amorphous zinc indium oxide (In/(Zn+In) = 0.43) by r2SCAN with HSE06's shift (remark: a learned potential made the glass) → index of refraction at 633 nm 2.178